{"compound": "α-AlF3(01-12) with one added AlF3 unit", "system": "reaction Al* + 3 F* + 2 CH3SH(g) → AlF(SCH3)2(g) + 2 HF(g) at the added Al atom (originally bonded to 5 F), 1.92 nm² cell", "method": "r2SCAN+rVV10", "remark": "this method missed its lab check on which materials etch", "overall reaction energy per atom removed [eV]": 5.00}
{"compound": "HfF4(100) with a single extra HfF4 formula unit", "system": "reaction Hf* + 4 F* + 4 CH4(g) → Hf(CH3)4(g) + 4 HF(g) at the added Hf atom (originally bonded to 6 F), in-plane supercell area: 1.52 nm2", "method": "RPBE//r2SCAN+rVV10", "remark": "r2SCAN+rVV10 missed its lab check on which materials etch", "overall reaction energy per atom removed [eV]": 9.44}
{"compound": "MgCl2(10-14)", "system": "reaction Mg* + 2 Cl* + en(g) → Mg vacancy + MgCl2(en)(g) (en = ethylenediamine) at a top Mg atom (originally bonded to 5 Cl), in-plane supercell area: 1.56 nm2", "method": "r2SCAN+rVV10", "remark": "not checked against measurements", "overall reaction energy per atom removed [eV]": 1.06}
{"compound": "GaF3(01-12) with a single extra GaF3 formula unit", "system": "reaction Ga* + 3 F* + Hacac(g) → GaF2(acac)(g) + HF(g) at the added Ga atom (originally bonded to 6 F), in-plane supercell area: 2.01 nm2", "method": "RPBE//r2SCAN+rVV10", "remark": "r2SCAN+rVV10 missed its lab check on which materials etch", "overall reaction energy per atom removed [eV]": 0.22}